## aluminum–oxygen bond rupture by the combined action of HF and H3O⁺ in water for the Al(OH)2(H2O)–OSi(OH)3 cluster representing aluminum silicate, with 3 extra waters treated explicitly, 1 mol L⁻¹ preassembled etchant, metal first coordinates the incoming group
r²SCAN-D4/SMD//B3LYP-D4 results
remark: this method missed its lab check; the metal has fewer neighbors than in many solids, so may react far more easily than its film; the metal may hold too few waters; ωB97M-V's barriers on metals are below measured ones; forms with a further bridge, which can be much lower, were left out
Gibbs energy barrier at 25 °C (largest rise from the reactants or any minimum reached first): 69.4 kJ/mol
log10 of the Eyring rate per bond in s⁻¹ (25 °C, 1 mol/L of preassociated etchant): 0.6